DFT results

We ran HSE06 hybrid DFT on InFeMn$_6$O$_2$ in Fm$\bar{3}$m ((001) in-plane biaxial strain of -1.2%) and found that its largest spin moment on one atom is 4.092 μB.
When PtBaSi$_3$ in I4mm is calculated with HSE06 hybrid DFT, the volume is 19.4 Å³ per atom.